With M06-SX, we obtain for cubic Cs2RuCl6 (caesium hexachlororuthenate(IV)) [Fm-3m, cubic] a computed gap between filled and empty levels of 2.103 eV and a largest spin moment on one atom of 1.697 μB.
With TASK, we obtain for the rhombohedral Pb4SnSSe4(11-20) surface [R3m, rhombohedral] (slab thickness = 4.3 Å) a computed smallest direct gap of 2.384 eV.
With HSE, we obtain for the Rh_Ni defect in rhombohedral perovskite LaNiO3 (Rh doping level: 25%) a density of states within about 0.4 eV of the Fermi level of 0.001 states/eV per atom, a net spin moment of the cell of 5 μB and a largest spin moment on one atom of 1.678 μB.
Calculations on the hexagonal Zr-Pt-Pd-Zn compound Zr3PtPd2Zn3(10-10) surface [P-62m, hexagonal] (slab thickness = 6.2 Å) with GGA-PBEsol yield a surface energy of 2.05 J/m².
Calculations on the neutral V_N defect (next to 3 Y and 3 Zr) in triclinic yttrium zirconium nitride (Y2Zr2N3) [P-1, triclinic] (35-atom host supercell) with BEEF-vdW yield a density of states within about 0.4 eV of the Fermi level of 0.468 states/eV per atom.
With rVV10, we obtain for the Zr_Nb defect in monoclinic NbOI3 (niobium(V) oxytriiodide) [C2, monoclinic] (1/6 substitution) a substitution energy of -1.31 eV.
Calculations on Sn2SiSe3S [Cm] with PBE0 yield a computed band gap of 1.86 eV.
With HISS, we obtain for In4HgSe3 [Pmn21] (remark: doubtful) a computed band gap of 0.24 eV.